First-principles data

According to r²SCAN, a neutral Sc vacancy defect (site 2 of 2) in Sc3GaAl2N6 (space group P-3m1) (48-atom cell) (remark: doubtful: the moment doesn't fit the electron count, so bands are partly filled on this k-mesh) has a net spin moment of the cell of 2.331 μB and a largest spin moment on one atom of 0.213 μB.